First-principles data

Mg4PdAu2 (R-3m) by PBEsol => incompressibility 78 GPa
La7Ni16 (Fmm2), point defect Pt_Ni (6-fold site), 1 in 32 by r2SCAN => substitutional energy -1.49 eV
LaCuAl3 (Fmm2) by PBEsol => Debye temperature (elastic) 421.3 K
ScMnCo2C (P4/mmm) by vdW-DF => magnetic moment per atom 0.39 Bohr magnetons per atom
VIr2TeSe5 (Cm) by N12 => magnetic moment per atom 0.15 Bohr magnetons per atom
ordered Sn0.2Ge0.8 (I4_1/a) by HSE06 => electronic DOS in a window of about ±0.4 eV centered on the Fermi energy 0.012 states/eV per atom
Pd2Au2Al (I4/mmm), (001)-oriented surface, 9.0 Å film by r2SCAN+SOC => calculated energy band gap 0.00 eV
Ti3Ni4 (R-3), point defect Na_Ni (14-fold site), 1 in 16 by SevenNet-0 (machine-learned potential) => substitutional energy 2.46 eV
Pt4SSe4Te3 (Pm) by rVV10 => electronic DOS in a window of about ±0.4 eV centered on the Fermi energy 0.357 states/eV per atom
TaMo (C2/m) by HSE06 => calculated energy band gap 0.00 eV
YMn6Ge6 (P6/mmm), (10-11)-oriented surface, 3.9 Å film by PBEsol => calculated energy band gap 0.00 eV
Mg2ScCu (P4mm) by r2SCAN => unit cell dimension a 3.156 Å, unit-cell parameter c 7.849 Å
La4Sn3 (I-43d) by r2SCAN => electronic DOS in a window of about ±0.4 eV centered on the Fermi energy 0.498 states/eV per atom
WMoS3Se (P2/m), atomically thin sheet, 2 layers by r2SCAN+D3(BJ) (remark: doubtful) => CBM effective mass 0.47 m_e
MnAu2Zn (Fm-3m), (110)-oriented surface, 6.6 Å film by HSE06 => electronic DOS in a window of about ±0.2 eV centered on the Fermi energy 0.316 states/eV per atom, spin polarization near E_F -15.79 %, highest spin magnetic moment among all atomic sites 4.608 μB
Ti3TaN (Pm-3m), neutral Ti vacancy, 40-atom cell by HSE06 => electronic DOS in a window of about ±0.4 eV centered on the Fermi energy 0.538 states/eV per atom